{"formula": "Si₄TaW", "sg": "C2/m", "case": "+1.2% biaxial strain in the (010) plane", "xc": "GGA-PBE", "electronic DOS in a window of about ±0.2 eV centered on the Fermi energy [states/eV per atom]": 0.258, "E_strain [meV atom⁻¹]": 4.756, "average in-plane stress (tensile positive) [GPa]": 4.435}
{"formula": "O₃PbSb", "sg": "Pm3̄m", "xc": "GGA-PBE", "electronic DOS in a window of about ±0.2 eV centered on the Fermi energy [states/eV per atom]": 0.147}
{"formula": "MoNbS₃Se", "sg": "P3m1", "case": "+2.4% biaxial strain in the (10-10) plane", "xc": "r²SCAN+rVV10", "electronic DOS in a window of about ±0.2 eV centered on the Fermi energy [states/eV per atom]": 0.455}
{"formula": "Al₃CuNiRu₃", "sg": "Amm2", "xc": "r²SCAN", "electronic DOS in a window of about ±0.2 eV centered on the Fermi energy [states/eV per atom]": 0.889}
{"formula": "gamma-CuTi", "case": "-3% uniaxial strain along [001], other dimensions held", "xc": "GGA-PBE", "electronic DOS in a window of about ±0.2 eV centered on the Fermi energy [states/eV per atom]": 0.587, "avg. Fermi velocity vF [10⁵ m/s]": 3.699, "E_strain [meV atom⁻¹]": 9.728, "axial stress under uniaxial loading (tensile positive) [GPa]": -6.430}
{"formula": "CaGe₂Y₂", "sg": "P4/mbm", "xc": "GGA-PBE", "electronic DOS in a window of about ±0.2 eV centered on the Fermi energy [states/eV per atom]": 0.397}
{"formula": "CoCu", "sg": "Pm3̄m", "xc": "GGA-PBE", "electronic DOS in a window of about ±0.2 eV centered on the Fermi energy [states/eV per atom]": 0.848, "avg. Fermi velocity vF [10⁵ m/s]": 3.344, "spin polarisation of the electronic states near the Fermi level [%]": -66.41, "largest atomic spin magnetic moment [μB]": 1.453}
{"formula": "CTaZr", "sg": "R3m", "xc": "GGA-PBEsol", "electronic DOS in a window of about ±0.2 eV centered on the Fermi energy [states/eV per atom]": 0.622, "avg. Fermi velocity vF [10⁵ m/s]": 4.077}
{"formula": "AgRe₂Zn", "sg": "P4/mmm", "xc": "GGA-PBEsol", "electronic DOS in a window of about ±0.2 eV centered on the Fermi energy [states/eV per atom]": 0.779, "avg. Fermi velocity vF [10⁵ m/s]": 5.339}
{"formula": "Li2AgHF2", "sg": "P-3m1", "case": "-1.5% biaxial strain in the (0001) plane", "xc": "GGA-PBE", "electronic DOS in a window of about ±0.2 eV centered on the Fermi energy [states/eV per atom]": 0.062}
{"formula": "rock-salt hafnium nitride", "xc": "rSCAN", "electronic DOS in a window of about ±0.2 eV centered on the Fermi energy [states/eV per atom]": 0.295, "avg. Fermi velocity vF [10⁵ m/s]": 11.16}
{"formula": "CoFeNi", "sg": "Imm2", "case": "+1.5% uniaxial strain along [010]", "xc": "LDA", "remark": "doubtful", "electronic DOS in a window of about ±0.2 eV centered on the Fermi energy [states/eV per atom]": 1.585, "spin polarisation of the electronic states near the Fermi level [%]": -16.51}
{"formula": "Ba₂O₆PbSn", "sg": "P4/mmm", "case": "-0.5% uniaxial strain along [110]", "xc": "r²SCAN+D3(BJ)", "remark": "doubtful: the average over energy may be far from the value at the Fermi level itself, and can even change the other way", "electronic DOS in a window of about ±0.2 eV centered on the Fermi energy [states/eV per atom]": 0.183}
{"formula": "Se", "sg": "Pm-3m", "xc": "r²SCAN+D3(BJ)", "electronic DOS in a window of about ±0.2 eV centered on the Fermi energy [states/eV per atom]": 0.460, "avg. Fermi velocity vF [10⁵ m/s]": 16.79, "total energy with respect to the P3221 structure [meV atom⁻¹]": 211.8}
{"formula": "Ga₂NbSc", "sg": "Pmmm", "xc": "GGA-PBEsol", "electronic DOS in a window of about ±0.2 eV centered on the Fermi energy [states/eV per atom]": 0.610, "avg. Fermi velocity vF [10⁵ m/s]": 4.166}
{"formula": "CHf₂N₄Ti₃", "sg": "R3m", "case": "+2.25% shear strain between [0001] and [1-100]", "xc": "revTPSS", "electronic DOS in a window of about ±0.2 eV centered on the Fermi energy [states/eV per atom]": 0.346}